Computed values

crystal & symmetry & case & method & remark & ΔE vs. FM start [meV per Mn atom] \\
\hline
Mn2O3 & R-3c, No. 167 & non-spin-polarized & DFT (PBEsol) & - & 335.7 \\
BiMn2SbO6 & R3, No. 146 & non-spin-polarized & DFT (PBE) & doubtful: it includes the strain energy of another functional's geometry & 1290 \\
LaMnZn2 & P4/mmm & spins alternating (110) planes & PW91 & doubtful: it includes the strain energy of another functional's geometry & 79.61 \\
Cu3Au-type MnZn3 & - & non-spin-polarized & r2SCAN meta-GGA & doubtful: it includes the strain energy of another functional's geometry & 1185 \\
Mn2As & P4/nmm & no spin & DFT (PBE) & doubtful: it includes the strain energy of another functional's geometry & 198.4 \\
Li2MnF6 & P-31c & no spin & PBE+U & doubtful: it includes the strain energy of another functional's geometry & 3637 \\
MnCdTe2 & R3m, No. 160 & opposite spins on successive (0001) layers & DFT (PBE) & doubtful: it includes the strain energy of another functional's geometry & -7.79 \\
BaSrMn2O5 & Pmc2_1, No. 26 & opposite spins on successive (010) layers & DFT (PBEsol) & doubtful: it includes the strain energy of another functional's geometry & -7.30 \\
Mn2Ta2O7 & Fd-3m, No. 227 & non-spin-polarized & DFT (PBEsol) & - & 2993 \\
MnPBr & Pca2_1, No. 29 & non-spin-polarized & AM05 & doubtful: it includes the strain energy of another functional's geometry & 199.9 \\
InMnO3 & P63/mmc & no spin & LDA+U & doubtful: it includes the strain energy of another functional's geometry & 3018 \\
Ca6MnN5 & P6_3/mcm, No. 193 & non-spin-polarized & PBE+U & doubtful: it includes the strain energy of another functional's geometry & 1634 \\
MnSbS2Br & C2/m, No. 12 & opposite spins on successive (001) layers & WC+U & doubtful: it includes the strain energy of another functional's geometry & 5.24 \\
kagome LuMn6Sn6 & - & opposite spins on successive (0001) layers & DFT (PBEsol) & doubtful: it includes the strain energy of another functional's geometry & 41.69 \\
Mn6GaSn & P-6m2, No. 187 & non-spin-polarized & DFT-LDA & doubtful: it includes the strain energy of another functional's geometry & 48.59 \\
Mn2GaAl & Pmmm & spins alternating (010) planes & DFT-LDA & doubtful: it includes the strain energy of another functional's geometry & 12.95 \\
KMnH3 & Pm-3m, No. 221 & opposite spins on successive (110) layers & DFT (PBE) & doubtful: it includes the strain energy of another functional's geometry & -53.29 \\
Mn2Al2PbSi & P4mm, No. 99 & non-spin-polarized & DFT (PBEsol) & doubtful: it includes the strain energy of another functional's geometry & 166.6 \\
MnPtGe & P63/mmc & no spin & DFT (PBE) & - & 964.7 \\
MnPd2Sb & P4/mmm & spins alternating (110) planes & AM05 & doubtful: it includes the strain energy of another functional's geometry & -119.8 \\
Mn2Pt2GaBi & R3m, No. 160 & non-spin-polarized & PW91 & doubtful: it includes the strain energy of another functional's geometry & 1462 \\
MnSbO3 & C2/c, No. 15 & non-spin-polarized & DFT (PBE) & - & 1410 \\
rhombohedral perovskite LaMnO3 & - & non-spin-polarized & DFT (PBEsol) & - & 857.7 \\
Mn2PCl & P3m1, No. 156 & non-spin-polarized & RPBE+U & doubtful: it includes the strain energy of another functional's geometry & 3080 \\
BaMnO3 & P6_3mc, No. 186 & opposite spins on successive (10-10) layers & DFT (PBE) & doubtful: it includes the strain energy of another functional's geometry & -1.70 \\
ScMn6Sn6 & P6/mmm, No. 191 & opposite spins on successive (10-11) layers & optB86b-vdW & doubtful: it includes the strain energy of another functional's geometry & 158.3 \\
NaMnF4 & P2_1/c, No. 14 & non-spin-polarized & r2SCAN meta-GGA & doubtful: it includes the strain energy of another functional's geometry & 2832 \\
LiMnSnO4 & Pmc2_1, No. 26 & non-spin-polarized & PW91 & doubtful: it includes the strain energy of another functional's geometry & 1153 \\
Na5MnO5 & C2/c, No. 15 & opposite spins on successive (001) layers & DFT (PBE) & doubtful: it includes the strain energy of another functional's geometry & 0.73 \\
InScMn2O6 & P-3m1, No. 164 & non-spin-polarized & optB88-vdW & doubtful: it includes the strain energy of another functional's geometry & 1003 \\
MgPtMnO4 & Imma, No. 74 & non-spin-polarized & r2SCAN meta-GGA & doubtful: it includes the strain energy of another functional's geometry & 2047 \\
CsMnP & P4/nmm & spins alternating (001) planes & DFT-LDA & doubtful: it includes the strain energy of another functional's geometry & -1.38 \\